Calculated properties

rutile SnO2 [P42/mnm], Tc on Sn's site, charge +1, spin 1, about C2h symmetry, nucleus: Tc with 6 O at 1.94 to 1.99 Å, part of the defect and with the most spin
functional: HSE06 hybrid DFT
remark: not checked against measurements
e²qQ/h of ⁹⁹Tc: 50.7 MHz
quadrupolar asymmetry parameter ηQ: 0.63